DFT results

| Crystal | Symmetry | Case | Theory | Result |
|---|---|---|---|---|
| AgBaLaS3 | P21/m | - | DFT-PBEsol | lowest q = 0 optical phonon frequency ν_opt (minus sign if imaginary) 58.51 1/cm |
| LaIrAl2 | R3m | Ni substituting for Al (site 2 of 2), 1 in 16 | DFT-HSE06 | electronic density of states near the Fermi level (within about 0.4 eV) 0.501 states/eV per atom |